DFT results

Crystal & Space group & Method & Result \\
\hline
orthorhombic InAsSe & Pnma & DFT-HSE06 & theoretical direct gap E_g^dir 1.29 eV \\
(0001) rhombohedral MoCo surface & R3̄m & DFT-r2SCAN & r2SCAN molecular adsorption energy of H₂O -0.90 eV \\
(011̄2) trigonal BaMg₂O₃ surface & P3̄m1 & DFT-r2SCAN & E_vac − E_VBM 3.43 eV \\
Sr3PbCl8 & I4/mmm & DFT-r2SCAN & G 14 GPa; E-modulus 38 GPa \\